Calculated properties

- Cu<sub>3</sub>NaTe<sub>4</sub>Zr (P-43m): r2SCAN with spin–orbit coupling spin-orbit split-off energy 0.19 eV, spin-splitting energy ΔE (VB) 0.00 meV, CB spin splitting 0.00 meV, conduction-band spin-splitting constant α 0.08 eV Å
- AsSSc<sub>2</sub> (R-3m): r2SCAN average Bader volume per Sc atom 10.9 Å3, average Bader volume per As atom 28.8 Å3, average Bader volume per S atom 25.9 Å3
- Rb2Po5 (C2/m): r2SCAN+rVV10 total DOS at the Fermi energy calculated with SOC 0.08 per eV per atom
- La5GeTe4 (I4/m): r2SCAN+rVV10 E<sub>form</sub> -1.74 eV per atom